When LaCo4Sn6 (I-42m) is calculated with r²SCAN, the average volume per atom is 19.3 Å³ per atom.
We ran r²SCAN on Ba2MgPd3As4 (P-4m2) and found that its absorption cross section per particle volume (C_abs/V) for a small sphere immersed in water, 400 to 700 nm is 21 μm²/μm³ and its absorption cross section per particle volume (C_abs/V) for a small sphere immersed in water, 700 to 1350 nm is 11 μm²/μm³.
When NbPd2Pt (I4/mmm) is calculated with r²SCAN, the Re ε_r at 633 nm wavelength is 16 and the Im(ε) at 633 nm is 29.
When tin(II) sulfide (I4/m) is calculated with r2SCAN+rVV10, the Sn–S nearest-neighbor distance is 2.57 Å.
When Ca3SiN3F (C2/c) is calculated with r²SCAN, the G-modulus is 62.0 GPa, the modulus of elasticity is 153 GPa, the Poisson coefficient is 0.24, the theoretical density is 3.18 g/cm3, the modulus of hydrostatic compression is 96.1 GPa and the universal elastic anisotropy (A_U) is 0.27.
We ran r²SCAN on MnPd3Ga2 (P2/m) and found that its worst-axis resistivity scaling figure of merit ρ_0 × λ is 22.4 ×10⁻¹⁶ Ω m².
When CsPuTaO6 (Imma) is calculated with r²SCAN, the ΔE to next VB (same spin) is 0.00 eV.
When Y4PtIn3 (P4/mmm) is calculated with r²SCAN, the wavelength of the dip in reflectivity is 660 nm and the reflectivity at the dip wavelength is 51 %.
We ran r²SCAN on CsTl2ZnF5 (I4/mcm) and found that its formation energy per atom is -2.35 eV per atom.
When Y2Rh3AuGe4 (P-4m2) is calculated with r²SCAN, the spontaneous magnetization is 0.011 T and the degree of spin polarisation at the Fermi energy is -4 %.
We ran r²SCAN on MgZrPt2Sb2 (I-42d) and found that its average Mg Bader charge is 1.65 e, its average Zr Bader charge is 1.76 e, its average Pt Bader charge is -1.66 e and its average Sb Bader charge is -0.04 e.
When TiTa6Sn (Amm2) is calculated with r²SCAN, the magnetic moment at the Ti site is 0.17 Bohr magnetons.
We ran r²SCAN on BaPdCu (P-6m2) and found that its wavelength of the dip in reflectivity is 400 nm and its reflectivity at the dip wavelength is 41 %.
We ran r²SCAN on ThRuSi3 (I4mm) and found that its lightness (L*) is 78, its a* is 0.00, its CIELAB b* is 2 and its CIELAB chroma C* is 2.
When Hf2NbGe6 (C222) is calculated with r²SCAN, the compression modulus is 136 GPa.
When LaFeRuP2 (I-4m2) is calculated with r²SCAN, the formation energy per atom is -0.98 eV per atom.
We ran r2SCAN+U shifted to the HSE06 gap on RbWO(P2O7) (P21/c) and found that its long-wavelength refractive index is 1.71, its high-frequency relative permittivity is 2.92, its refractive index n (λ = 589 nm) is 1.74, its double refraction at long wavelengths is 0.094, its Δn(589 nm) is 0.104 and its reciprocal dispersive power is 34.
We ran r²SCAN on Ni5AlAs2 (Immm) and found that its lightness (L*) is 79, its a* is 3, its CIELAB b* is 11 and its CIELAB chroma C* is 12.
We ran r²SCAN on HfPt3Al (C2/m) and found that its interband ε_2 averaged over 800–2500 nm is 32.
When Sc2IrZn (P4/mmm) is calculated with r²SCAN, the Re ε_r at 633 nm wavelength is 1.9 and the Im(ε) at 633 nm is 14.
When La8Ge3Te4S (R-3m) is calculated with r2SCAN+rVV10, the bandgap calculated with spin–orbit coupling (SOC) is 0.00 eV.
When Cu2RuGa (P4/mmm) is calculated with r²SCAN, the Ga 4p electron count per atom (filled states) is 2.3 and the occupied Ga 4p band center relative to the Fermi level is -4.26 eV.
We ran r²SCAN on Ca2InSbN (P4/mmm) and found that its mean Bader basin volume V_Bader of Ca is 13.7 Å^3, its mean Bader basin volume V_Bader of In is 23.0 Å^3, its mean Bader basin volume V_Bader of Sb is 44.1 Å^3 and its mean Bader basin volume V_Bader of N is 16.4 Å^3.
We ran r²SCAN on Ba4Sb2O9 (P63/mmc) and found that its mean Bader basin volume V_Bader of Ba is 25.6 Å^3, its mean Bader basin volume V_Bader of Sb is 9.2 Å^3 and its mean Bader basin volume V_Bader of O is 16.0 Å^3.